| crystal | symmetry | functional | maximum on-site magnetic moment [μ_B] | Js [T] | absolute spin polarisation at the Fermi level [%] | ferromagnetic stabilization energy relative to the lowest competing magnetic order [meV per magnetic atom] |
|---|---|---|---|---|---|---|
| Fe3Ni2N (iron nickel nitride) | C2/m, no. 12 | r²SCAN | 2.71 | 1.72 | 63 | 14 |